First-principles data

crystal, system, theory, remark, core-level O 1s binding-energy shift (relative to O bonded to 2 H in gaseous H2O) [eV]
clean amorphous HfO2, "O atom (in OH; bonded to H, and to Hf of the surface; accepting an H bond from O) of reacted H2O (split into OH (on Hf) and H (on O)), adsorbed at a surface density of 0.84 × 10¹⁴ per cm²", HSE06 ΔSCF on r2SCAN+rVV10 geometries, "not checked against measurements; one small patch, and a learned potential made the glass; other products may be lower", -3.17